Simulation summary

formula  case  functional  remark  core-level Ga 2p binding-energy shift (relative to its element's mean in the defect-free film) [eV]
amorphous InGaZnO4 with a low mass density of 5.24 g cm⁻³  Ga atom (neighbours O at 1.88, 1.90 and 1.92 Å; H at 1.58 Å; nearest metal In at 3.05 Å; 1.58 Å from the defect) at an O vacancy holding one H (charge +1; as H on metal; the missing O was bonded to 2 Ga and 1 Zn; nearest metals Ga at 1.8 Å, Ga at 2.1 Å, Zn at 2.7 Å, In at 3.6 Å and In at 3.9 Å)  r2SCAN ΔSCF  not checked against measurements; a learned potential made the glass; without the cell's charged background, about 0.2 eV higher per unit of positive charge  0.59